{"formula": "Ge(110):H", "case": "reaction GeCl4(g) + H* → GeCl3* + HCl(g) (exchange with a surface group; the two bonds swap partners) at a surface Ge atom, 1.36 nm² cell", "xc": "RPBE//r²SCAN+rVV10", "remark": "not checked against measurements", "activation barrier relative to the adsorbed state [eV]": 2.42, "ETS relative to separated reactants [eV]": 2.60, "backward barrier from the adsorbed products [eV]": 2.35, "overall kinetic barrier for reaction and desorption (largest cumulative climb between any state and a later one) [eV]": 2.60}
{"formula": "fluorinated (0001) surface of α-Al2O3, with terminal and bridging F at 5.1 and 5.1 nm⁻² respectively", "case": "etch step *AlF2 + HCl(g) → *AlF2-Cl + H (on 1 O) (HCl splitting its H-Cl bond), 1.37 nm² cell", "xc": "RPBE//r²SCAN+rVV10", "remark": "not checked against measurements", "activation barrier relative to the adsorbed reactants [eV]": 0.75, "TS energy relative to isolated reactants [eV]": 0.89, "Ea,rev [eV]": 0.70, "overall activation energy (maximum energy increase from any state to any subsequent state) [eV]": 0.89}
{"formula": "bare anatase TiO2(001)", "case": "etch step *TiCl + HCl(g) → *TiCl-Cl + H (on 1 O) (HCl splitting its H-Cl bond; once the site has reacted with 1 HCl), 1.28 nm² cell", "xc": "RPBE//r²SCAN+rVV10", "remark": "not checked against measurements; a barrierless path may exist; a higher saddle may lie on the way; the saddle covers only a later part of the step; the surface is metastable, as it has a lower form", "activation barrier relative to the adsorbed state [eV]": 0.36, "transition state energy with respect to the separated reactants [eV]": 0.51, "overall energy barrier (largest energy rise from any state to any later state) [eV]": 0.51}
{"formula": "LiF(100)", "case": "ligand transfer F* + Ga(NMe2)3 → NMe2* + GaF(NMe2)2, which hands NMe2 to a top Li atom (originally bonded to 5 F), 1.18 nm² cell", "xc": "r²SCAN+rVV10", "remark": "this method missed its lab check on barriers; a lower path may exist; no saddle was found; the product has a lower form", "activation barrier relative to the adsorbed state [eV]": 4.29}
{"formula": "(101) surface of α-cristobalite SiO2 with 4.9 Q³ silanols per nm²", "case": "reaction O-H* + B(OiPr)3 → O-B(OiPr)2* + iPrOH (first ligand exchange), 1.63 nm² cell", "xc": "HSE06-D3(BJ)//r²SCAN+rVV10 with a ωB97M-V cluster correction", "remark": "r2SCAN+rVV10 missed its lab check on barriers", "energy barrier relative to the adsorbed reactants [eV]": 1.06, "TS energy relative to isolated reactants [eV]": 0.03, "backward activation energy from the adsorbed product complex [eV]": 1.27, "overall kinetic barrier (largest E_later − E_earlier over all pairs of states, counting desorption) [eV]": 1.06}
{"formula": "otherwise clean Ge(001)-2×1", "case": "reaction H* + Br* → HBr(g) (recombinative desorption) at the two atoms of one dimer (Ge-H and Sn-Br), 2.56 nm² cell", "xc": "HSE06-D3(BJ)//r²SCAN+rVV10", "remark": "r2SCAN+rVV10 missed its lab check on barriers; a lower path may exist; other bonds change too; the saddle covers only part of the step; the saddle may be that of another motion", "activation energy [eV]": 1.96, "reverse barrier height with respect to an intermediate [eV]": 1.93, "overall kinetic barrier for reaction and desorption (largest cumulative climb between any state and a later one) [eV]": 1.98}
{"formula": "fluorinated monoclinic HfO2(-111), with 18.3 F per nm²", "case": "etch step HCl(g) → Cl (on 1 Hf) + H (on 1 O), with the surface's Hf-F and Hf-F formed, and O-Hf and Hf-F parted (HCl splitting its H-Cl bond, starting over Hf and O), 1.31 nm² cell", "xc": "RPBE//r²SCAN+rVV10", "remark": "not checked against measurements; a higher saddle may lie on the way; the saddle covers only a later part of the step; the surface is metastable, as it has a lower form", "activation barrier relative to the adsorbed state [eV]": 1.17, "transition state energy with respect to the separated reactants [eV]": 1.42, "overall energy barrier (largest energy rise from any state to any later state) [eV]": 1.49}
{"formula": "otherwise H-covered Si(001)-2×1", "case": "reaction Ge2H5* + H* → GeH2* + GeH4(g) (elimination from an adsorbed fragment; the group's GeH3 leaves with the other site's H, and its Ge atom bonds to that site) at the two atoms of one dimer (Si-Ge2H5 and Si-H), 2.36 nm² cell", "xc": "HSE06-D3(BJ)//r²SCAN+rVV10 with a CCSD(T) cluster correction", "remark": "not checked against measurements; a higher saddle may lie on the way; the saddle covers only part of the step", "activation barrier, largest rise from a minimum to a saddle [eV]": 2.85}
{"formula": "clean GaN(10-10) but for one Mg atom in the closest like top site not directly bonded to the site", "case": "reaction CH3* + H* → CH4(g) (recombinative desorption) at two bonded surface atoms (Ga-CH3 and N-H), 1.32 nm² cell", "xc": "HSE06-D3(BJ)//r²SCAN+rVV10", "remark": "r2SCAN+rVV10 missed its lab check on barriers", "activation energy [eV]": 2.32, "backward barrier from the adsorbed products [eV]": 1.04}
{"formula": "otherwise clean AlAs(110) surface", "case": "reaction H* + H* → H2(g) (recombinative desorption) at two bonded surface atoms (Al-H and As-H), 1.36 nm² cell", "xc": "RPBE//r²SCAN+rVV10", "remark": "r2SCAN+rVV10 missed its lab check on barriers; a higher saddle may lie on the way", "activation energy [eV]": 1.09, "backward activation energy from the adsorbed product complex [eV]": 1.08}
{"formula": "fluorinated wurtzite ZnO(10-10) with 11.9 F/nm²", "case": "ligand transfer F* + BCl3 → Cl* + BFCl2, which hands Cl to a top Zn atom (originally bonded to 4 F and 1 O; already with 1 Cl in place of as many F), 1.34 nm² cell", "xc": "r²SCAN+rVV10", "remark": "this method missed its lab check on barriers; a barrierless path may exist; the saddle covers only part of the step; the surface is metastable, as it has a lower form", "activation barrier relative to the initial state [eV]": 0.08, "transition state energy with respect to the separated reactants [eV]": -0.47, "backward barrier from the adsorbed product state [eV]": 1.03}
{"formula": "β-ZrF4 (-111) surface", "case": "ligand transfer F* + SiBr4 → Br* + SiFBr3, which hands Br to a top Zr atom (originally bonded to 6 F), 1.80 nm² cell", "xc": "ωB97M-V//r²SCAN+rVV10", "remark": "r2SCAN+rVV10 missed its lab check on barriers", "activation barrier relative to the adsorbed state [eV]": 0.96, "transition state energy with respect to the separated reactants [eV]": 0.42, "backward barrier from the adsorbed product state [eV]": 1.21, "overall barrier height with desorption, max(Ej − Ei) for state j after state i [eV]": 0.96}
{"formula": "adsorbate-free TiN(100)", "case": "reaction Ti(OiPr)4 → Ti(OiPr)3* + OiPr* (dissociative adsorption), 1.16 nm² cell", "xc": "r²SCAN+rVV10", "remark": "this method missed its lab check on barriers; a structure isn't fully relaxed; crowded by its periodic images", "activation barrier relative to the adsorbed state [eV]": 1.73, "ETS relative to separated reactants [eV]": -2.78, "Ea,rev [eV]": 0.57, "overall activation energy, largest rise from any state to a later one [eV]": 1.73}
{"formula": "otherwise H-covered diamond(110)", "case": "reaction B(CH3)3(g) → B(CH3)2* + CH3* (dissociative adsorption) at two bonded surface atoms (bare C and bare C), 1.07 nm² cell", "xc": "RPBE//r²SCAN+rVV10", "remark": "r2SCAN+rVV10 missed its lab check on barriers; a higher saddle may lie on the way", "activation barrier relative to the adsorbed state [eV]": 1.94, "ETS relative to separated reactants [eV]": 2.22, "Ea,rev [eV]": 1.30, "overall activation energy, largest rise from any state to a later one [eV]": 2.22}
{"formula": "a-Si3N4 surface model with 4.3 NH2 sites and 4.3 NH sites per nm²", "case": "etch step (*N)2SiF2 + HF(g) + NH3(g) → (*N)SiF3 + *NH + NH3(g) (HF breaking the Si-N back bond, with NH3 as the proton's relay; once the site has reacted with 1 HF), at the Si that starts bonded to F at 1.59, F at 1.61, N at 1.73 and N at 1.75 Å, whose 1.75 Å bond breaks, 1.16 nm² cell", "xc": "r²SCAN+rVV10", "remark": "this method missed its lab check on barriers; a lower path may exist; a proton is already shared or passed in the adsorbed state; its edge-sharing tetrahedra may be unusually reactive; one patch of a glass that a learned potential made; one site of one small amorphous model; the surface is metastable, as it has a lower form", "activation barrier relative to the adsorbed reactants [eV]": 1.30}
{"formula": "GaN(0001), with three Cl for every four top Ga atoms", "case": "etch step *GaCl2 + *N + HF(g) + H2O(g) → *GaCl2-F + *N-H + H2O(g), where F is shared with Ga (HF splitting its H-F bond over GaCl2 and N, with H2O as the proton's relay), 1.05 nm² cell", "xc": "ωB97M-V//r²SCAN+rVV10", "remark": "not checked against measurements; a higher saddle may lie on the way; other bonds change too; the polar slab has an unscreened field; the saddle covers only a later part of the step", "activation barrier relative to the adsorbed state [eV]": 2.46, "transition state energy with respect to the separated reactants [eV]": 0.89}
{"formula": "(2×1)-reconstructed Si0.5Ge0.5(100) surface with each dimer atom terminated by one hydrogen atom", "case": "etch step (*Si)SiH3 → *SiH + SiH2(g) (SiH2 leaving; once the site has reacted with 2 H2), at the Si that starts bonded to H at 1.48, H at 1.48, H at 1.49 and Si at 2.35 Å, whose 1.48 Å bond breaks, whose 2.35 Å bond breaks, 1.22 nm² cell", "xc": "HSE06-D3(BJ)//r²SCAN+rVV10", "remark": "r2SCAN+rVV10 missed its lab check on barriers; one random arrangement of the alloy; the products lie above the transition state; the saddle covers only part of the step", "activation energy [eV]": 1.75, "overall barrier height (greatest energy of any state above any preceding one, desorption steps included) [eV]": 2.85}
{"formula": "clean GaAs (111)A substrate with the (2×2) surface structure", "case": "reaction H2O(g) → OH* + H* (dissociative adsorption; OH goes to the Ga atom and H to the As atom) at two bonded surface atoms (bare Ga and bare As), 1.66 nm² cell", "xc": "HSE06-D3(BJ)//r²SCAN+rVV10", "remark": "r2SCAN+rVV10 missed its lab check on barriers", "activation barrier relative to the adsorbed state [eV]": 1.36, "ETS relative to separated reactants [eV]": 0.89, "Ea,rev [eV]": 1.03}
{"formula": "AlN(10-10), with one NH2 on each top Al and one H on each top N", "case": "etch step *Al + *NH + HF(g) + HF(g) → *Al-F + *NH-H + HF(g) (HF splitting its H-F bond over Al and NH, with a second HF as the proton's relay), 0.93 nm² cell", "xc": "r²SCAN+rVV10", "remark": "not checked against measurements; a higher saddle may lie on the way; other bonds change too; the saddle covers only a later part of the step", "energy barrier measured from the path's initial state [eV]": 0.56, "TS energy relative to isolated reactants [eV]": -1.66, "overall barrier height (greatest energy of any state above any preceding one, desorption steps included) [eV]": 1.44}
{"formula": "fluorinated monoclinic ZrO2(-111), with 18.0 F per nm²", "case": "ligand transfer F* + SiCl3(CH3) → Cl* + SiFCl2(CH3), which hands Cl to a top Zr atom (originally bonded to 5 F and 3 O), 1.33 nm² cell", "xc": "RPBE//r²SCAN+rVV10", "remark": "r2SCAN+rVV10 missed its lab check on barriers; a higher saddle may lie on the way; the starting site has a lower form; the surface is metastable, as it has a lower form", "activation barrier relative to the adsorbed state [eV]": 1.90, "transition state energy with respect to the separated reactants [eV]": 2.23, "backward barrier from the adsorbed product state [eV]": 0.73, "overall barrier height with desorption, max(Ej − Ei) for state j after state i [eV]": 2.23}
{"formula": "glassy GeSe", "case": "reaction Ge-Ge + H2S → Ge-SH + H-Ge of one molecule with one Ge-Ge bond, at one 2.6 Å bond picked as typical, with the attacked Ge bonded to 3 Se and 1 Ge, and the leaving Ge to 2 Se and 1 Ge at angles of 94° and 103° to the bond", "xc": "rev-vdW-DF2 on r²SCAN+rVV10 geometries", "remark": "barely checked against measurements; a learned potential made the glass; other bonds change too; probably about 0.2 eV too low, to judge by coupled cluster on molecules; includes the molecule's move from another atom, where it may react more easily; the attacked bond doesn't fully break", "Ea (from the molecule's lowest state next to the bond) [eV]": 1.05}